Computed values

PET-OMat-S (machine-learned potential) predicts that V3As2Se3 [P-62m, #189] (shear strain of +4.5% between the [0001] and [1-100] directions) (remark: not the ground state) has an energy difference ΔE with respect to the unstrained lattice of 1.633 meV atom⁻¹ and a shear stress σs of 0.690 GPa.

DFT (PBE) gives Al6Se7 [P21/m, #11] (under biaxial strain of +2% in the (100) plane, other dimensions fixed) an energy difference ΔE with respect to the unstrained lattice of 5.321 meV atom⁻¹ and an average of the two in-plane principal stresses (tension taken as positive) of 1.967 GPa.

GFN1-xTB (tight binding) predicts that W3MoS3Se5 [Cm] (+1.6% biaxial strain in the (100) plane, other dimensions held) has an energy difference ΔE with respect to the unstrained lattice of 5.843 meV atom⁻¹ and an average of the two in-plane principal stresses (tension taken as positive) of 3.092 GPa.

LCBOP (force field) gives lonsdaleite (C) [P63/mmc, #194] ((0001) biaxial strain, ε = -0.8%) an energy difference ΔE with respect to the unstrained lattice of 2.964 meV atom⁻¹ and an average of the two in-plane principal stresses (tension taken as positive) of -10.71 GPa.

MACE-MPA-0 (machine-learned potential) gives SnSi5C6 [P3m1, #156] (under biaxial strain of +2.4% in the (0001) plane, other dimensions fixed) an energy difference ΔE with respect to the unstrained lattice of 18.90 meV atom⁻¹ and an average of the two in-plane principal stresses (tension taken as positive) of 10.43 GPa.

DFT (PBEsol) predicts that ordered SnS1.5Se0.5 [Ima2, #46] ((001) biaxial strain, ε = -1%) has an energy difference ΔE with respect to the unstrained lattice of 1.433 meV atom⁻¹ and an average of the two in-plane principal stresses (tension taken as positive) of -0.907 GPa.

PET-MAD-S 1.6 (machine-learned potential) predicts that SnSi3C2Ge2 [Pmm2] (-2.4% biaxial strain in the (100) plane) (remark: doubtful: it relaxed to a cell whose proportions differ from the given one's by over 8%) has an energy difference ΔE with respect to the unstrained lattice of 12.45 meV atom⁻¹ and an average of the two in-plane principal stresses (tension taken as positive) of -4.718 GPa.

PET-OMat-S (machine-learned potential) gives ordered Sn0.75Si0.25C [P-43m, #215] ((001) biaxial strain, ε = +1.2%) an energy difference ΔE with respect to the unstrained lattice of 3.270 meV atom⁻¹ and an average of the two in-plane principal stresses (tension taken as positive) of 2.939 GPa.

DFT-LDA gives ordered Mg0.5Zn0.5O [Cm, #8] ((001) biaxial strain, ε = -1.5%) an energy difference ΔE with respect to the unstrained lattice of 2.984 meV atom⁻¹ and an average of the two in-plane principal stresses (tension taken as positive) of -2.791 GPa.

optB88-vdW predicts that ordered Sn0.5Ge0.5O [P4/nmm, #129] (+3% strain along [110], no Poisson relaxation) has an energy difference ΔE with respect to the unstrained lattice of 7.675 meV atom⁻¹ and a uniaxial tensile stress (negative in compression) of 4.874 GPa.

DFT (PBE) predicts that ordered Sc0.8Al0.2N [C2/m, #12] ((010) biaxial strain, ε = +3%) (remark: doubtful) has an energy difference ΔE with respect to the unstrained lattice of 26.53 meV atom⁻¹.

DFT-LDA gives t-Se (-1.5% [11-20] uniaxial strain) (remark: doubtful: it relaxed to a cell whose proportions differ from the given one's by over 8%) an energy difference ΔE with respect to the unstrained lattice of 0.653 meV atom⁻¹ and a uniaxial tensile stress (negative in compression) of -0.598 GPa.

PET-OMat-S (machine-learned potential) predicts that ordered ZnS0.2Te0.8 [R3m, #160] ((0001) biaxial strain, ε = +1.2%) has an energy difference ΔE with respect to the unstrained lattice of 2.310 meV atom⁻¹ and an average of the two in-plane principal stresses (tension taken as positive) of 1.101 GPa.

DFT (PBEsol) gives zinc-blende BP [F-43m, #216] (-4.5% [111] uniaxial strain) an energy difference ΔE with respect to the unstrained lattice of 32.08 meV atom⁻¹ and a uniaxial tensile stress (negative in compression) of -20.14 GPa.

PET-OMat-S (machine-learned potential) predicts that TaNbVN3 [P3m1] (+3% uniaxial strain along [0001], other dimensions held) has an energy difference ΔE with respect to the unstrained lattice of 19.57 meV atom⁻¹ and a uniaxial tensile stress (negative in compression) of 19.69 GPa.

DFT (PBEsol) predicts that ordered Ga1.5Al0.5O3 [R3, #146] (+2.4% strain along [1-100], no Poisson relaxation) has an energy difference ΔE with respect to the unstrained lattice of 6.155 meV atom⁻¹ and a uniaxial tensile stress (negative in compression) of 8.963 GPa.

r2SCAN meta-GGA predicts that ordered Hf0.25Zr0.75O2 [Amm2, #38] ((001) biaxial strain, ε = -2%) has an energy difference ΔE with respect to the unstrained lattice of 17.70 meV atom⁻¹ and an average of the two in-plane principal stresses (tension taken as positive) of -12.59 GPa.

GFN1-xTB (tight binding) gives ordered Sn0.5Ge0.5 [Pmma, #51] (shear strain of +2.25% between the [100] and [010] directions) an energy difference ΔE with respect to the unstrained lattice of 0.878 meV atom⁻¹ and a shear stress σs of 0.427 GPa.

MACE-MPA-0+D3(BJ) (machine-learned potential) gives ordered MgS0.5Se0.5 [P-4m2, #115] ((001) biaxial strain, ε = +2%) an energy difference ΔE with respect to the unstrained lattice of 2.706 meV atom⁻¹ and an average of the two in-plane principal stresses (tension taken as positive) of 0.862 GPa.

DFT (PBE) gives SnZnO2 [Pm, #6] ((001) biaxial strain, ε = +0.75%) an energy difference ΔE with respect to the unstrained lattice of 0.341 meV atom⁻¹ and an average of the two in-plane principal stresses (tension taken as positive) of 0.575 GPa.

PET-OMat-S (machine-learned potential) gives MoW2O9 [Cmmm] (+1.5% uniaxial strain along [001]) an energy difference ΔE with respect to the unstrained lattice of 5.346 meV atom⁻¹ and a uniaxial tensile stress (negative in compression) of 7.229 GPa.

PET-MAD-S 1.6+D3(BJ) (machine-learned potential) gives RuO4 [P-43n, #218] ((111) biaxial strain, ε = -2.4%) an energy difference ΔE with respect to the unstrained lattice of 1.452 meV atom⁻¹ and an average of the two in-plane principal stresses (tension taken as positive) of -0.680 GPa.

PET-OMat-S (machine-learned potential) gives Al2SbAs [R3m] (-0.8% biaxial strain in the (0001) plane) an energy difference ΔE with respect to the unstrained lattice of 1.273 meV atom⁻¹ and an average of the two in-plane principal stresses (tension taken as positive) of -0.979 GPa.

Buckingham (force field) predicts that brookite TiO2 [Pbca] (-0.5% uniaxial strain along [010]) has an energy difference ΔE with respect to the unstrained lattice of 0.106 meV atom⁻¹ and a uniaxial tensile stress (negative in compression) of -0.522 GPa.

DFT (PBEsol) gives Zr2Ba3O7 [I4/mmm, #139] (shear strain of +3% between the [110] and [001] directions) an energy difference ΔE with respect to the unstrained lattice of 2.453 meV atom⁻¹ and a shear stress σs of 1.647 GPa.

PET-OMAD-S+D3(BJ) (machine-learned potential) predicts that ordered Sc0.75Al0.25N [P4/mmm, #123] (+2.4% strain along [110], no Poisson relaxation) has an energy difference ΔE with respect to the unstrained lattice of 7.655 meV atom⁻¹ and a uniaxial tensile stress (negative in compression) of 9.362 GPa.

DFT (PBE) gives Co3Sn2 [R-3m] (+4.5% biaxial strain in the (0001) plane) (remark: doubtful) an energy difference ΔE with respect to the unstrained lattice of 40.41 meV atom⁻¹ and an average of the two in-plane principal stresses (tension taken as positive) of 8.000 GPa.

AM05 predicts that In3PAsSb [Imm2, #44] ((001) biaxial strain, ε = +0.75%) has an energy difference ΔE with respect to the unstrained lattice of 0.691 meV atom⁻¹ and an average of the two in-plane principal stresses (tension taken as positive) of 0.530 GPa.

EAM (force field) gives Al6WTi [P4/mmm, #123] ((001) biaxial strain, ε = -1.6%) (remark: doubtful: it relaxed to a cell whose proportions differ from the given one's by over 8%) an energy difference ΔE with respect to the unstrained lattice of 2.580 meV atom⁻¹ and an average of the two in-plane principal stresses (tension taken as positive) of -1.581 GPa.

DFT (PBEsol) gives a freestanding sheet of ordered Hf0.5Ti0.5STe0.25Se0.75 (uniaxial Δa/a0 = +1.5%, with a the shortest lattice vector) an energy difference ΔE with respect to the unstrained lattice of 1.612 meV atom⁻¹ and a uniaxial stress (tension positive) of 1.004 N/m.

CHGNet 0.3.0 (machine-learned potential) predicts that Sn2Ag3Li3 [R3m, #160] (+0.5% [1-100] uniaxial strain) has an energy difference ΔE with respect to the unstrained lattice of -0.509 meV atom⁻¹ and a uniaxial tensile stress (negative in compression) of -1.140 GPa.

DFT (PBEsol) gives PbGe5 [P21, #4] ((001) biaxial strain, ε = -2%) (remark: doubtful) an energy difference ΔE with respect to the unstrained lattice of 6.867 meV atom⁻¹.